## Au3Al2GaTe6 [Cm, no. 8]
PBE results
remark: doubtful: it includes the strain energy of another functional's geometry
excess enthalpy over a mechanical mixture of R3m AuGaTe2 and R3m AuAlTe2: -3.573 meV per atom